When LaZnSi (P4/nmm) is calculated with optB88-vdW, the electronic DOS in a window of about ±0.2 eV centered on the Fermi energy is 0.931 states/eV per atom.

We ran mBEEF on Rh2Zr3Cd (Fmmm) (on the lattice of Rh2CdIn3) and found that its electronic DOS in a window of about ±0.2 eV centered on the Fermi energy is 0.837 states/eV per atom.

When TiSn₂Se₆ (C2/m) (-3% biaxial strain in the (001) plane) is calculated with MS1, the electronic DOS in a window of about ±0.2 eV centered on the Fermi energy is 0.167 states/eV per atom.

We ran MS0 on ZnNi (R-3m) and found that its electronic DOS in a window of about ±0.2 eV centered on the Fermi energy is 0.665 states/eV per atom.